Simulation summary

| compound | symmetry | system | functional | result | expt. |
|---|---|---|---|---|---|
| rock-salt tin monoselenide | Fm-3m | (110) surface plane, slab thickness = 6.4 Å | r2SCAN | work function 4.09 eV | SnSe (Pnma): work function = 3.9 eV |
| Ge2SbAsTe5 | P3m1 | indium replacing germanium (In_Ge) (site 2 of 2), site fraction 1/8 | rev-vdW-DF2 | lattice constant a 4.220 Å; lattice constant c 16.86 Å; mean distance from the doped site to its 6 nearest neighbours 3.067 Å; change in volume per atom 0.316 % | - |
| wurtzite gallium arsenide | P63mc | (10-10) surface plane, slab thickness = 3.4 Å | RPBE+D3 | electron affinity 3.16 eV | GaAs (F-43m): electron affinity = 4.07 eV (300 K) |
| Ga5P2As2Sb | I-4m2 | - | PBEsol | elastic constant C13 50.54 GPa; elastic constant C33 110.4 GPa; elastic constant C44 53.18 GPa; Poisson's ratio (Hill average) 0.247; Vickers hardness (empirical estimate) 6.507 GPa; longitudinal speed of sound in a polycrystal 5.066 km/s | - |